- Zr₂SSe₃ in Pmn2₁, sheet, 1 layer: HSE06+D3 average nearest-neighbor distance 2.620 Å, thickness d from the bottommost to the topmost atom 3.172 Å, unit-cell edge length a 3.753 Å, length of lattice vector b 6.496 Å
- MnRu₅Al₄ in P4/mmm: PBEsol+DMFT long-time d-shell moment in the paramagnet (maximum over sites) 2.669 Bohr magnetons, maximum equal-time d-shell moment 3.058 Bohr magnetons
- MoPt5Cu4 in P4/mmm: optPBE-vdW near-Fermi-level density of states (DOS, window half-width ≈ 0.2 eV) 0.759 states/eV per atom
- K₂HZnSbS₄ in P1̄, strontium-for-potassium substitution (9-fold site), 1 in 8: hybrid DFT (HSE06) (remark: doubtful: a missing or small moment may come from starting with too little spin, or none) calculated width of the largest electronic gap close to E_F 2.469 eV, calculated gap between the highest occupied and lowest unoccupied levels 0.000 eV